First-principles data

compound & system & functional & remark & initial-state contribution to the O 1s binding energy shift from the average over O atoms in the defect-free film [eV] & initial-state O 1s core-level binding energy shift relative to the same atom in the defect-free structure [eV] \\
\hline
InGaZnO4 (amorphous, quench rate = 3 K/ps) & O atom (bonded to 2 In and 1 Ga; 2.83 Å from the defect) at interstitial H (charge +1; as a hydroxyl; nearest metals Ga at 2.5 Å, Ga at 2.6 Å, In at 2.6 Å, In at 2.7 Å and In at 2.7 Å) & r2SCAN & not checked against measurements; a learned potential made the glass; without the cell's charged background, about 0.2 eV higher per unit of positive charge; with the core hole its sign may differ & 0.09 & 0.03 \\